Calculations on CaCu2SnSe4 (space group I-4, tetragonal) with PBE+D3 yield an average volume per atom of 26.0 Å³ per atom.

With GGA-PBE, we obtain for Zr3Si3N8 (space group P-6, hexagonal) a ρ of 4.022 g/cc, a ⟨dNN⟩ of 1.843 Å, a cell length a of 8.405 Å, a c lattice constant of 3.171 Å and a mean bond length between the Zr site and its 4 nearest neighbours of 2.048 Å.

Calculations on GeSi2O6 (space group C222, orthorhombic) (at 6 GPa) with GGA-PBE yield an average volume per atom of 14.2 Å³ per atom.

With mBJ, we obtain for Cd3Se2Te (space group P63mc, hexagonal) a theoretical energy gap of 1.37 eV.